Simulation summary

a mean-field microkinetic model on r2SCAN+rVV10//rev-vdW-DF2 (worse than guessing on published processes) gives thermal ALD of Ru on Ru(10-11) from Ru(PhEt)(chd), then O3 (doses: 10 Pa for 2 s then 100 Pa for 10 s, with 5 s purges, PhEt: ethylbenzene, chd: 1,3-cyclohexadiene) (remark: this model missed its lab check; the model has no sink for the precursor's carbon, so any that stays limits growth; saturation is unsure, as dense layers rebuild the surface; self-limited growth) a net number of Ru atoms deposited per unit area per cycle at 300 °C of 3.1 atoms/nm² and a net number of Ru atoms deposited per unit area per cycle at 400 °C of 2.6 atoms/nm².